r2SCAN+rVV10 predicts that Sr4Bi2O [I4mm] has a net magnetization of 0.00 μ_B/atom.
r²SCAN predicts that PtAu2 [I4/mmm] has a net magnetization of 0.00 μ_B/atom.
r²SCAN gives Ta11Ir4 [P42/mnm] a net magnetization of 0.00 μ_B/atom.
r²SCAN predicts that Bi7ScSb8O32 [C2] has a net magnetization of 0.00 μ_B/atom.
r2SCAN+rVV10 predicts that K2Cu2GeSe4 [Ibam] has a net magnetization of 0.00 μ_B/atom.
r2SCANh predicts that AgAsSe2 [R-3m] has a net magnetization of 0.00 μ_B/atom.
r2SCAN+rVV10 gives CuAu I a net magnetization of 0.00 μ_B/atom.
r2SCAN+rVV10 gives RbMg4As2P [P4/mmm] a net magnetization of 0.00 μ_B/atom.